rev-vdW-DF2//r2SCAN+rVV10 predicts that the reaction SiH2Cl2(g) → SiHCl2* + H* (dissociative adsorption) at two top atoms that face each other across a trough (bare Si and bare Si) on otherwise hydrogen-covered silicon (110) surface (1.25 nm² simulation cell) (remark: not checked against measurements) has an adsorption energy before reaction (negative if bound) of -0.27 eV and a reaction energy (from the separated reactants to the product) of -2.34 eV. HSE06 on r2SCAN+rVV10 geometries gives HfO₂:(Ca,W) in the polar Pca2₁ phase, on 3.12% and 3.12% of cation sites respectively (zero stress, single Hf₃₀CaWO₆₄ SQS, homogeneous polarization switching via Pbcm, O ions crossing the cation planes) a calculated band gap (at the transition state) of 3.80 eV. r2SCAN+rVV10 predicts that the band of the O-H stretch of weakly hydrogen-bonded OH bonded to Si (the lower in wavenumber of 2 such; 3 modes per cell) at the reacting site before the step O-H* + Hf(OMe)4 → O-Hf(OMe)3* + MeOH on α-cristobalite SiO2(101) with 4.9 single silanols per nm² (1.6 nm² cell) (remark: such values missed their lab check in r2SCAN+rVV10) has a harmonic wavenumber (intensity-weighted mean) of 3696 cm-1 and a harmonic wavenumber with D in place of H of 2692 cm-1. DFT (PBEsol) gives a defect pair of sulfur at a substitutional site and hydrogen at an interstitial site in alpha-germanium (at the measured lattice, charge +1, C3v symmetry, local vibrational mode: the 2nd highest of 3, a bend or wag of H across its bond to Ge, 2-fold degenerate) (remark: the cell may be too small) a harmonic wavenumber (64-site cell, one k-point) of 523 cm-1. LAK on r2SCAN geometries predicts that an O atom (bonded to 2 Ga and 1 Zn; 2.81 Å from the defect) at an O vacancy with one H 3.9 Å away (charge -1; as H on metal; the missing O was bonded to 2 Ga and 1 Zn; the metals nearest to the vacant site are Zn at 1.2 Å, Ga at 1.8 Å, Ga at 2.2 Å, Zn at 3.1 Å and Zn at 3.6 Å) in amorphous In-Ga-Zn oxide (In:Ga:Zn = 1:3:2) (remark: such values missed their lab check; a learned potential made the glass; metals trap two of the electrons, and in HSE06 such forms are almost never as stable as charge +1; includes a lasting rearrangement of the glass) has a quadrupole coupling C_Q of ¹⁷O of 5.62 MHz. collision theory for hard spheres 5 Å across gives the gas-phase abstraction Ru(C2H5)Cp(CO)2 + F → Ru(C2H4)Cp(CO)2 + HF (remark: not checked against measurements; no saddle was found, and the real rate may be far lower) a log10 of an upper bound on the rate constant in cm³ molecule⁻¹ s⁻¹ (100 °C, high-pressure limit) of -9.3, a log10 of an upper bound on the rate constant in cm³ molecule⁻¹ s⁻¹ (200 °C, high-pressure limit) of -9.2, a log10 of an upper bound on the rate constant in cm³ molecule⁻¹ s⁻¹ (300 °C, high-pressure limit) of -9.2 and a log10 of an upper bound on the rate constant in cm³ molecule⁻¹ s⁻¹ (400 °C, high-pressure limit) of -9.2. r2SCAN ΔSCF on r2SCAN+rVV10 geometries predicts that a surface Mg atom (bonded to 5 O; 2.2 Å below the adsorbate-free surface's top heavy atom) beside reacted NF3 (split into FN (on Mg and O) and 2 × F (on Mg)) on clean (100)-oriented MgO surface (θ = 0.71 nm⁻²) (remark: its lab check passed, but had no case like this; its calibration, in a metal, may not carry over; other products may be lower) has a core-level Mg 2p3/2 binding energy (from the vacuum level of the adsorbate-free surface, calibrated to one measured line) of 53.64 eV. HSE06 ΔSCF on r2SCAN+rVV10 geometries predicts that a Cl atom (in ClF2; bonded to 2 F, and to O of the surface) of reacted ClF3 (split into ClF2 (on O) and F (on Ti)) on pristine (101) facet of anatase TiO₂ (θ = 0.86 nm⁻²) (remark: its lab check passed, but had no case like this; other products may be lower; less sure, as electrons probably drifted into a level that the hole pulls down) has a core-level Cl 2p3/2 binding energy (from the vacuum level of the adsorbate-free surface, calibrated to one measured line) of 210.21 eV. HSE06 hybrid DFT predicts that substitutional iridium on the aluminum site in 2H-aluminium nitride (+1 charge state, S = 1/2, symmetry close to C1) has a net spin on all the Al atoms of 0.07 electrons, a net spin on all the Ir atoms of 0.57 electrons and a net spin on all the N atoms of 0.36 electrons. PBEsol (partly with r2SCAN force constants) + T-matrix and Boltzmann transport predicts that substitutional fluorine on the carbon site in 3C-carborundum (F4̄3m) (net charge +2, 1 unpaired e⁻, 1E20 defects/cc, free-carrier scattering omitted) (remark: the same calculation in r2SCAN missed its lab check on dopants that give free carriers; the defect's scattering is probably a little low; leaves out scattering by the defect's spin or reorientation; may not be converged in the phonon mesh; from a small supercell, whose images affect the defect strongly; rough, as an atom is too loosely held to be harmonic) has a lattice thermal conductivity at 300 K (free paths limited by boundaries to 20 nm) of 29.1 W/(m K), a lattice thermal conductivity at 300 K (free paths limited by boundaries to 100 nm) of 62.8 W/(m K) and a lattice thermal conductivity at 300 K (free paths limited by boundaries to 1000 nm) of 104 W/(m K). r2SCAN meta-GGA gives bulk BAs (F-43m) in which O substitutes for 6.25% of the As (N_O = 2.3×10²¹ cm⁻³) (periodically repeated neutral impurities of C2v symmetry, r2SCAN lattice of the pure host, spin-orbit coupling not included) (remark: not checked against measurements; the conduction band edge is ill-defined) a shift on doping of the lowest level into which the conduction band edge splits (minority spin) of -0.342 eV, a spectral weight of the lowest level into which the conduction band edge splits (minority spin) of 39 %, a shift on doping of the second-lowest level into which the conduction band edge splits (minority spin) of 0.414 eV, a spectral weight of the second-lowest level into which the conduction band edge splits (minority spin) of 9 %, a shift on doping of the third-lowest level into which the conduction band edge splits (minority spin) of 0.632 eV and a spectral weight of the third-lowest level into which the conduction band edge splits (minority spin) of 41 %. CCSD(T)//ωB97X-D3(BJ) gives the gas-phase ligand exchange TiHCpCl2 + BH3 → TiH2CpCl + BH2Cl (remark: not checked against measurements) a reaction enthalpy at 298 K of 99.3 kJ/mol. RPBE on r2SCAN geometries predicts that substitutional bismuth on the nitrogen site in TaTiN₂ (I4₁/amd) (ordered phase of the alloy) (remark: not checked against measurements) has a solution energy (against bulk Bi and N2) of 11.10 eV. r2SCAN on HSE06 geometries predicts that Si on Ga's site next to Si on Ga's site in zinc-blende GaP (F-43m) (charge +1, spin 1/2, about C2v symmetry, nucleus: Si with 4 P at 2.28 to 2.31 Å, part of the defect and with the most spin, mean of 2 alike) (remark: the isotropic part lacks core polarization) has an isotropic ²⁹Si hyperfine coupling a of -328 MHz and an axial ²⁹Si hyperfine coupling b (A∥ = a + 2b) of -13.0 MHz. DD-r2SCAN predicts that substitutional vanadium on the lanthanum site in hexagonal lanthanum(III) oxide (P3̄m1) (M_tot = 1 μ_B at q = +1, M_tot = 2 μ_B at q = 0) (remark: such values missed their lab check) has an emission width at 0 K (electron capture at charge +1) of 0.61 eV. HSE06 on r2SCAN geometries gives an O atom (bonded to 1 In and 3 Zn; 3.34 Å from the defect) at an O vacancy holding one H (charge -1; as H on metal; the missing O was bonded to 1 Ga and 3 Zn; nearest metals Zn at 1.7 Å, Ga at 2.1 Å, Zn at 2.5 Å, Zn at 2.8 Å and In at 2.8 Å) in non-crystalline In–Ga–Zn oxide with [In]:[Ga]:[Zn] = 2:1:2 (remark: such values missed their lab check; a learned potential made the glass; it may ionize in a larger cell; metals trap two of the electrons, and in HSE06 such forms are almost never as stable as charge +1) a quadrupole coupling C_Q of ¹⁷O of -2.92 MHz.